{"compound": "monoclinic HfO2", "space_group": "P2_1/c", "system": "point defect Hf(i), spin magnetic moments of 0 and 1 μB in charge states +4 and +3, respectively", "method": "DFT-r2SCAN", "remark": "such values missed their lab check", "free-to-bound emission linewidth at 0 K (electron capture in charge state +4) [eV]": 0.47}